First-principles data

| Compound | Space group | Functional | Heat of formation [eV atom⁻¹] |
|---|---|---|---|
| BaCuFeS3 | Ama2 | DFT-r2SCAN | -1.16 |
| YPt4Al | Pmma | DFT-r2SCAN | -1.09 |